Simulation summary

formula & functional & remark & base-10 logarithm of the forward reaction rate constant in s⁻¹ at 200 °C & base-10 logarithm of the forward reaction rate constant in s⁻¹ at 300 °C & base-10 logarithm of the forward reaction rate constant in s⁻¹ at 400 °C & log10 of the reverse reaction rate per site in s⁻¹ at unit coverages and 300 °C \\
\hline
SiC* → C* + Si* on Ru(10$\bar{1}$5) & harmonic transition-state theory on r2SCAN+rVV10//rev-vdW-DF2 & the same calculation in rev-vdW-DF2 missed its lab check on barriers & 11.2 & 11.5 & 11.7 & 1.8 \\